Simulation summary

According to r2SCAN meta-GGA, L10 PtMn (uniaxially strained by +1.5% along [100]) has a magnetic moment of 0.0 μB per atom. According to r2SCAN meta-GGA, Ta7Ni (I4/mmm, #139) has a density of states within about 0.2 eV of the Fermi level of 0.707 states/eV per atom. According to r2SCAN meta-GGA, Sn2PbCdS4 (Cmmm, #65) has a shear modulus (Hill average) of 27.70 GPa, a Young's modulus (Hill average) of 72.55 GPa, a Poisson's ratio (Hill average) of 0.309, a longitudinal speed of sound in a polycrystal of 4.107 km/s, a transverse speed of sound in a polycrystal of 2.158 km/s and an elastic Debye temperature of 249.4 K. According to DFT (PBEsol), V4Co5Bi5 (I-4) has a hole mass (harmonic mean over directions) of 1.726 m_e. At the r2SCAN meta-GGA level, ordered Sn0.25Ge0.75 (R3m, #160) shows a volume of 26 Å³ per atom. According to rVV10, C2H9N4O4As (Cc, #9) (lattice fixed to that of C2H9N4O4P) has an electron effective mass of 1.88 electron masses. According to SevenNet-0 (machine-learned potential), Mn2CoN (P-6m2) has a bulk modulus of 160 GPa. At the PBEsol+D3(BJ) level, LiCaLuF6 (P3, #143) (+1.6% strain along [1-100], no Poisson relaxation) shows a calculated smallest direct gap of 7.624 eV. According to DFT (PBEsol), CuGaSi2O6 (R3, #146) has an electron effective mass of 0.36 electron masses. At the r2SCAN meta-GGA level, TiMnCoSn (F-43m, #216) shows a bulk modulus of 195 GPa. According to AM05, Ru5Ni3 (Im-3m, #229) has a magnetic moment of 0.1 μB per atom. According to DFT (PBEsol), hexagonal LiO (ε_biax = -4.5% in the (10-10) plane, all other strains zero) (remark: doubtful) has a hole mass (harmonic mean over directions) of 1.803 m_e. According to r2SCAN meta-GGA, BaHgIn (C2/m, #12) (lattice fixed to that of BaZnIn) has a density of states within about 0.2 eV of the Fermi level of 0.623 states/eV per atom. According to vdW-DF3-opt2, C3H20N4O10 (Fmm2) (at 1 GPa) has a calculated smallest direct gap of 4.798 eV. According to PET-OMAD-S (machine-learned potential), Au3AsS4 (I-42m, #121) has a formation energy of 0.1 eV per atom. At the DFT (PBEsol) level, CaFeTeO6 (P312, #149) (spiral magnetic structure, 120° turn angle) shows a largest spin moment on one atom of 1.683 μB.